ZrRhPtGa (I-4m2)
functional: DFT-r2SCAN
electronic DOS at the Fermi energy: 0.14 per eV per atom

Mg4RhAg2 (R-3m)
functional: DFT-r2SCAN
electronic DOS at the Fermi energy: 0.40 per eV per atom

Mg3AuGa3 (C2/m)
functional: DFT-r2SCAN
electronic DOS at the Fermi energy: 0.27 per eV per atom

ordered W0.8Mo0.2 (I4/m)
functional: DFT-r2SCAN
electronic DOS at the Fermi energy: 0.41 per eV per atom

NdRe4Si2 (Pnnm)
functional: DFT-r2SCAN
electronic DOS at the Fermi energy: 0.40 per eV per atom

RhPdSn4 (P4/mmm)
functional: DFT-r2SCAN
electronic DOS at the Fermi energy: 0.36 per eV per atom

Mg2PdZn2 (C2/c)
functional: DFT-r2SCAN
electronic DOS at the Fermi energy: 0.31 per eV per atom

MgPd2In2 (P4/mbm)
functional: DFT-r2SCAN
electronic DOS at the Fermi energy: 0.21 per eV per atom

Ag2GeAsSe4 (P1)
functional: DFT-r2SCAN
electronic DOS at the Fermi energy: 0.50 per eV per atom

NiCu3 (P4/mmm)
functional: DFT-r2SCAN
electronic DOS at the Fermi energy: 0.50 per eV per atom

MgHg4Se5 (I-4m2)
functional: r²SCAN+rVV10
electronic DOS at the Fermi energy: 0.002 per eV per atom

Mg8Pt2Cu (C2/m)
functional: DFT-r2SCAN
electronic DOS at the Fermi energy: 0.35 per eV per atom